Calculated properties

compound & case & functional & remark & lower limit of log10 of the uptake rate on Ru(0001) over that on HfO2 (250 °C) & upper limit of log10 of the uptake rate on Ru(0001) over that on HfO2 (250 °C) \\
\hline
bare Ru(0001) versus amorphous HfO2 with 6.7 OH per nm² & initial uptake of MoO2Cl2 after the inhibitor butylphosphonic acid (100 Pa; a full layer wherever it stays), precursor at 10 Pa & transition-state theory on r2SCAN+rVV10 (no better than guessing on published processes) & this method missed its lab check on sticking probabilities; first steps on ideal surfaces, not a film's selectivity; one patch of a glass that a learned potential made; the limits are for a further step that takes 1 s or no time; this approach missed its lab check on selectivity; uptake on HfO2 is rough & -8.5 & 2.9 \\